DFT results

Q: What does DFT-LDA give for PdMn (space group P4/mmm, no. 123) (biaxial ε$_∥$ = +3%, (001) plane) (remark: not the ground state)?
A: The net magnetic moment μ is 2.12 Bohr magnetons per atom.

Task: estimate the r2SCAN+rVV10 result for MnTl$_2$SiSe$_4$ (space group I-42m, no. 121).
Answer: net magnetic moment μ 0.00 Bohr magnetons per atom

Q: What does r2SCAN meta-GGA give for VMgF$_6$ (space group Cm, no. 8)?
A: The net magnetic moment μ is 0.12 Bohr magnetons per atom.

Task: estimate the PBE0 result for FeCsF$_6$ (space group R-3m, no. 166).
Answer: net magnetic moment μ 0.38 Bohr magnetons per atom